Simulation summary

r2SCAN ΔSCF on r2SCAN+rVV10 geometries run on α-cristobalite SiO2(101) with 4.9 Si-H per nm², C atom (in C2H5O2; bonded to H, 2 O and C) of reacted acetic acid (turned into C2H5O2 (with H from the slab, on Si)), coverage 0.61 per nm² (remark: its lab check passed, but had no case like this; other products may be lower) finished: E_B(C 1s) (adsorbate-free surface E_vac = 0, calibrated to one experimental line) = 293.56 eV
HSE06 ΔSCF on r2SCAN+rVV10 geometries run on bare m-HfO2(-111) surface, C atom (bonded to 2 F and C, and to Hf of the surface) of intact adsorbed hexafluorobutadiene, at a coverage of 0.76/nm² (remark: its lab check passed, but had no case like this; at best metastable, as a reacted form is lower) finished: E_B(C 1s) (adsorbate-free surface E_vac = 0, calibrated to one experimental line) = 293.43 eV